First-principles data

Formula	Symmetry	System	Functional	Remark	Result
BaPtGe	P213	(001) surface, 10.3 Å film	SCAN	-	work function 2.98 eV
YScTa<sub>2</sub>O<sub>8</sub>	#3	-	hybrid DFT (HSE06)	-	calculated maximum gap around the Fermi energy 5.841 eV; calculated HOMO-LUMO gap 5.841 eV
PtNi<sub>5</sub>	#65	-	DFT-PBE	-	cell volume per atom 11.8 Å³ per atom
SnCd<sub>2</sub>Se<sub>2</sub>Te	#156	As<sub>Se</sub> center (next to 3 Cd and 3 Sn), 1 of 8 replaced	DFT-PBE	-	density of states within about 0.4 eV of the Fermi energy 0.192 states/eV per atom
ScInO3	R3c	(11-20) surface, 5.4 Å film	DFT (r2SCAN)	-	calculated energy gap 2.51 eV
Al<sub>2</sub>PBi	#166	Hf<sub>Al</sub> center, 12.5% Hf-doped, under -1.2% (0001) epitaxial strain	TPSS	-	density of states within about 0.4 eV of the Fermi energy 0.471 states/eV per atom
InBP2	R3m	-	PET-OMat-S (machine-learned potential)	-	VRH shear modulus G 44.03 GPa; Hill Young's modulus E<sub>H</sub> 111.7 GPa; C<sub>11</sub> 114.5 GPa; C<sub>12</sub> 38.39 GPa; C<sub>13</sub> 61.16 GPa; C<sub>33</sub> 217.8 GPa
HfZr<sub>2</sub>N<sub>3</sub>	#8	v<sub>N</sub>[0] center (site 6 of 6), pure-element reservoirs, 36-atom supercell	DFT (r2SCAN)	-	E<sub>form</sub> 3.68 eV
GaS	R-3m	sheet, 3 layers	SevenNet-0+D3(BJ) (machine-learned potential)	-	cleavage energy E<sub>cl</sub> 0.29 J m-2
ordered Al<sub>0.75</sub>Ga<sub>0.25</sub>Se<sub>0.5</sub>S<sub>0.5</sub>	-	sheet	DFT-PBEsol	doubtful	electron affinity χ 3.88 eV
rhombohedral MgSnBi2	R3m	Ga_Sn defect, 1 out of 7	DFT-PBE	-	energy of substitution 0.24 eV
Pb3SiSn4	Cm	-	PET-OMat-S (machine-learned potential)	-	E<sub>f</sub> 0.20 eV/atom
L10 IrV	#123	(1 1 0) surface, 5.8 Å thick film	DFT (r2SCAN)	-	work function 4.88 eV
Li4Si2PN3	Amm2	-	PET-OMat-S (machine-learned potential)	-	E<sub>f</sub> -0.30 eV/atom
C15 MgCu<sub>2</sub>	-	Mg<sub>Cu</sub>[0] center, 24 atoms/cell	vdW-DF2	-	density of states within about 0.4 eV of the Fermi energy 0.367 states/eV per atom
normal spinel zinc orthostannate	-	-	TPSS	doubtful	calculated maximum gap around the Fermi energy 0.781 eV